DFT results

When a Mg_C-Be_C pair in cubic C [No. 227] (charge +1, spin 1/2, about Cs symmetry, nucleus: C with 4 C at 1.53 to 1.55 Å, 2.37 Å from the atom with the most spin, mean of 2 alike) is calculated with DFT-HSE06, the smallest-magnitude principal value of the ¹³C hyperfine tensor is 16.8 MHz, the intermediate-magnitude principal value of the ¹³C hyperfine tensor is 17.2 MHz, the ¹³C hyperfine tensor eigenvalue with the largest absolute value is 31.2 MHz and the core polarisation term of the ¹³C isotropic HFCC is -4.71 MHz.

We ran LAK on r2SCAN geometries on an O atom (bonded to 1 Ga and 2 Zn; 2.75 Å from the defect) at an O vacancy with one H 2.4 Å away (charge -1; as H on metal; the missing O was bonded to 1 Ga and 2 Zn; the metals nearest to the vacant site are Zn at 1.5 Å, Ga at 1.6 Å, Zn at 1.6 Å, Zn at 3.5 Å and Ga at 3.6 Å) in amorphous InGaZnO4 with a low mass density of 5.24 g cm⁻³ (remark: such values missed their lab check; a learned potential made the glass; metals trap two of the electrons, and in HSE06 such forms are almost never as stable as charge +1) and found that its ¹⁷O QCC (C_Q) is 4.70 MHz.

When the etch step (*Ge)2(*GeH)Ge• + SF4(g) → (*Ge)2(*GeH)GeF + SF3(g) (the dangling bond taking F from SF4) on dimerized Ge(100)-(2×1) with one terminal Ge-H bond per dimer atom (1.28 nm² cell) is calculated with HSE06-D3(BJ)//r2SCAN+rVV10 (remark: this method missed its lab check on barriers; its electronic state is in doubt; semilocal DFT tends to lower or remove radicals' barriers), the backward barrier from the surface-bound products is 1.17 eV.

We ran DFT (LDA) on a (100) superlattice of anatase TiO2 and ZrO2 (2 and 2 cation planes in turn, stress-free, space group Pc, the ideal anatase cell's axes) (remark: not checked against measurements; its symmetry isn't settled) and found that its average a-axis polar displacement of titanium atoms is 0.000 Å, its average b-axis polar displacement of titanium atoms is 0.001 Å, its mean Ti polar displacement along the c axis is 0.001 Å and its polarization estimated from nominal ionic charges is 0.3 μC cm⁻².

We ran r2SCAN-D4/SMD//B3LYP-D4 on the aqueous cleavage of the Si-O bond of Si(OSiH3)(OH)2-OSiH3 (a cluster model of SiO2) by acid hydrolysis with H3O⁺ (6 further explicit waters, etchant at 1 mol/L, associative path) (remark: this method missed its lab check; probably too high, as the hydronium must stay beside the bond) and found that its Gibbs energy of activation at 25 °C taken as the largest increase from the reactants or any preceding minimum is 75.9 kJ/mol and its common logarithm of the transition-state theory (TST) rate per bond per second in 1 molar etchant at 25 °C is -0.5.

We ran collision-limit rate theory on PBE0-D3(BJ)//ωB97X-D3(BJ) on the bimolecular gas-phase exchange TiH3Br + SiH4 → TiH4 + SiH3Br (remark: not checked against measurements; no saddle was found, and the real rate may be far lower) and found that its log10 k_∞ at 100 °C (upper limit, k_∞ in cm³ molecule⁻¹ s⁻¹) is -27.6, its log10 k_∞ at 200 °C (upper limit, k_∞ in cm³ molecule⁻¹ s⁻¹) is -23.7, its log10 k_∞ at 300 °C (upper limit, k_∞ in cm³ molecule⁻¹ s⁻¹) is -21.2 and its log10 k_∞ at 400 °C (upper limit, k_∞ in cm³ molecule⁻¹ s⁻¹) is -19.4.

When the etch step (*Si)2(*SiI)SiI + H2O(g) + H2O(g) → (*Si)2(*SiI)Si(OH) + HI(g) + H2O(g) (H2O replacing I, with a second H2O as the proton's relay) on dimerized Si(100)-(2×1) with one terminal Si-I bond per dimer atom (1.18 nm² cell) is calculated with r2SCAN+rVV10 (remark: includes the strain of a crowded layer; its k-points omit Γ, so the gap may be too wide), the calculated E_g of the thin slab before reaction, surface states included is 1.40 eV, the calculated thin-slab energy gap at the reaction saddle point, taking surface states into account is 1.30 eV and the calculated HOMO–LUMO gap of the thin slab after the step (including surface states, any gaseous product removed) is 1.36 eV.

We ran harmonic transition-state theory on RPBE//rev-vdW-DF2 on the reaction CH3CC* → CH2CC* + H* on Al-terminated Ni2Al3(10-11) and found that its log10 of the forward rate coefficient in s⁻¹ at 200 °C is 1.3, its log10 of the forward rate coefficient in s⁻¹ at 300 °C is 3.2, its log10 of the forward rate coefficient in s⁻¹ at 400 °C is 4.6 and its log10 of the reverse rate constant in s⁻¹ at 300 °C, per site at unit coverages is 3.5.

When SiH3SiH2SiH2 on Ni-terminated δ-Ni2Si(100) (b < a < c setting) with 5.7 CO nm⁻² preadsorbed (1.05 nm² cell) is calculated with RPBE//rev-vdW-DF2 (remark: the same calculation in rev-vdW-DF2 missed its lab check on clean surfaces; the layer rearranges into a higher form than its reference, and a lower one may exist; an adsorbate has partly split), the ΔΔE_ads vs. clean surface (positive = weaker binding) is 2.36 eV.

When the band of the symmetric C-H stretch of CH3 bonded to Si (3 modes per cell) at the reacting site after the step SiHMe3 → SiMe3* + H* on clean Ir(111) (1.0 nm² cell) is calculated with r2SCAN+rVV10 (remark: such values missed their lab check in r2SCAN+rVV10; the product may have lower forms), the harmonic band position averaged over modes with intensities as weights is 2979 cm⁻¹, the anharmonic wavenumber estimated from a Morse potential is 2848 cm⁻¹ and the harmonic frequency with H replaced by D is 2139 cm⁻¹.

When an added Mg atom (bonded to 5 O at 1.95 to 2.17 Å; 2.3 Å into the amorphous InGaZn4O7 from the interface) at Mg on Zn's site with added H (charge +1; 2.2 Å into the amorphous InGaZn4O7 from the interface) in a stack of amorphous Al2O3/amorphous InGaZn4O7 heterostructure is calculated with PBEsol ΔSCF on HSE06 geometries (remark: atoms' shifts narrowly missed their lab check; one small model of the interface), the Mg 2p core-level binding energy referenced to the a-InGaZn4O7 VBM (calibrated against one experimental line) is 47.93 eV.

We ran HSE06 on r2SCAN geometries on an O atom (bonded to 3 In and 1 Zn; 2.77 Å from the defect) at interstitial H (charge -1; as H on metal; nearest metals Zn at 1.7 Å, Ga at 2.0 Å, Zn at 2.0 Å, Ga at 3.1 Å and Zn at 3.2 Å) in a-InGaZnO (In:Ga:Zn = 2:1:2) (remark: such values missed their lab check; a learned potential made the glass; usually not the lowest form at this charge) and found that its ¹⁷O QCC (C_Q) is -2.58 MHz.